Calculated properties

compound; symmetry; case; functional; remark; result
BiSr2I; R-3m; -; HSE06; -; average volume per atom 42 Å³/atom
niobium iron antimonide; F-43m; -1% biaxial strain in the (001) plane; PET-MAD-S 1.6 (machine-learned potential); -; average volume per atom 17 Å³/atom
Al2Ga3N4As; R3m; -; SevenNet-l3i5 (machine-learned potential); doubtful: it relaxed to a cell whose proportions differ from the given one's by over 8%; "C44 30.69 GPa; ν_VRH 0.319; polycrystalline longitudinal sound velocity 5.984 km s⁻¹; polycrystalline transverse sound velocity 3.088 km s⁻¹; Debye temperature (elastic) 440.5 K"
SnCuBa; Imm2; on the lattice of BaAgSn; PBEsol; doubtful; electron-phonon resistivity at 300 K 82 μΩ-cm